compound; system; method; result
first saddle point along the reaction coordinate for Ti–O cleavage by HF2⁻ in water (TiO2 modeled as a TiF3-OTi(OH)3 cluster); "3 further explicit waters, etchant at 1 mol/L, a path on which the metal first binds the new group; at this point: Ti-F forms and H transfer"; ωB97M-V/SMD//B3LYP-D4; "Ti–O(leaving group) Wiberg bond index 1.14; IAO atomic charge at the Ti centre 1.61 e; leaving-oxygen IAO charge -0.70 e; Wiberg index of the developing Ti···F bond 0.03"
2nd intermediate of Ti-O scission in TiO2 wet etching (etchant H3PO4, water solvent, cluster model Ti(OH)2F-OTi(OH)3); "3 further explicit waters, etchant at 1 mol/L, a path on which the metal first binds the new group; at this point: with the bond whole and a new group other than water on the metal"; ωB97M-V/SMD//B3LYP-D4; "Ti–O(leaving group) Wiberg bond index 0.41; IAO atomic charge at the Ti centre 1.48 e; leaving-oxygen IAO charge -0.77 e"
2nd intermediate of Ti-O scission in TiO2 wet etching (etchant HCl, water solvent, cluster model Ti(OH)2F-OTi(OH)3); "3 further explicit waters, etchant at 1 mol/L, its parts already together, a path on which the metal first binds the new group; at this point: with the bond whole and a new group other than water on the metal"; ωB97M-V/SMD//B3LYP-D4; "Ti–O(leaving group) Wiberg bond index 0.41; IAO atomic charge at the Ti centre 1.40 e; leaving-oxygen IAO charge -0.77 e; WBI(Ti–Cl, new bond) 0.68"
second intermediate in the aqueous cleavage of the Ti-O bond of TiF3-OTi(OH)3 (a cluster model of TiO2) by F⁻; "3 further explicit waters, etchant at 1 mol/L, a path on which the metal first binds the new group; at this point: with the bond whole and a new group other than water on the metal"; ωB97M-V/SMD//B3LYP-D4; "Ti–O(leaving group) Wiberg bond index 0.48; IAO atomic charge at the Ti centre 1.64 e; leaving-oxygen IAO charge -0.80 e"
the second transition state in the aqueous cleavage of the Ti-O bond of Ti(OH)3-OTi(OH)3 (a cluster model of TiO2) by H2SO4; "3 further explicit waters, etchant at 1 mol/L, its parts already together, a path on which the metal first binds the new group; at this point: Ti-O breaks"; ωB97M-V/SMD//B3LYP-D4; "Ti–O(leaving group) Wiberg bond index 0.04; IAO atomic charge at the Ti centre 1.43 e; leaving-oxygen IAO charge -0.80 e"
2nd TS of Ti-O scission in TiO2 wet etching (etchant H3PO4, water solvent, cluster model Ti(OH)2F-OTi(OH)3); "3 further explicit waters, etchant at 1 mol/L, a path on which the metal first binds the new group; at this point: H transfer"; ωB97M-V/SMD//B3LYP-D4; "Ti–O(leaving group) Wiberg bond index 0.53; IAO atomic charge at the Ti centre 1.47 e; leaving-oxygen IAO charge -0.78 e"
first intermediate in the aqueous cleavage of the Ti-O bond of Ti(OH)2F-OTi(OH)3 (a cluster model of TiO2) by HF with H3O⁺; "3 further explicit waters, etchant at 1 mol/L, its parts already together, a path on which the metal first binds the new group; at this point: with the bond whole and a new group other than water on the metal"; ωB97M-V/SMD//B3LYP-D4; "Ti–O(leaving group) Wiberg bond index 1.17; IAO atomic charge at the Ti centre 1.58 e; leaving-oxygen IAO charge -0.68 e"
second transition state in the aqueous cleavage of the Ti-O bond of Ti(OH)3-OTi(OH)3 (a cluster model of TiO2) by two HF; "3 further explicit waters, etchant at 1 mol/L, its parts already together, a path on which the metal first binds the new group; at this point: 2 H transfers"; ωB97M-V/SMD//B3LYP-D4; "Ti–O(leaving group) Wiberg bond index 0.85; IAO atomic charge at the Ti centre 1.51 e; leaving-oxygen IAO charge -0.74 e"
aqueous Ti(OH)3-OSi(OH)3; before any attack on the bond shown by the dash; ωB97M-V/SMD//B3LYP-D4; "Ti–O(leaving group) Wiberg bond index 0.88; IAO atomic charge at the Ti centre 1.55 e; leaving-oxygen IAO charge -0.91 e; energy of the highest occupied molecular orbital -11.263 eV; lowest virtual orbital energy ε_L (possibly a diffuse state) 0.496 eV"
first intermediate in H3PO4-induced Ti–O bond rupture in water for a Ti(OH)2F–OTi(OH)3 cluster representing TiO2; "3 further explicit waters, etchant at 1 mol/L, a path on which the metal first binds the new group; at this point: with the bond whole and a new group other than water on the metal"; ωB97M-V/SMD//B3LYP-D4; "Ti–O(leaving group) Wiberg bond index 0.85; IAO atomic charge at the Ti centre 1.56 e; leaving-oxygen IAO charge -0.71 e"
intermediate that forms when the Cl⁻ ion cleaves the Ti–O bond of an aqueous Ti(OH)3-OTi(OH)3 cluster representing TiO2; "3 further explicit waters, etchant at 1 mol/L, a path on which the metal first binds the new group; at this point: with the bond whole and a new group other than water on the metal"; ωB97M-V/SMD//B3LYP-D4; "Ti–O(leaving group) Wiberg bond index 0.45; IAO atomic charge at the Ti centre 1.35 e; leaving-oxygen IAO charge -0.80 e; WBI(Ti–Cl, new bond) 0.60"
the first transition state in the aqueous cleavage of the Ti-O bond of Ti(OH)3-OTi(OH)3 (a cluster model of TiO2) by two HF; "3 further explicit waters, etchant at 1 mol/L, its parts already together, a path on which the metal first binds the new group; at this point: Ti-F forms"; ωB97M-V/SMD//B3LYP-D4; "Ti–O(leaving group) Wiberg bond index 0.92; IAO atomic charge at the Ti centre 1.51 e; leaving-oxygen IAO charge -0.74 e; Wiberg index of the developing Ti···F bond 0.06"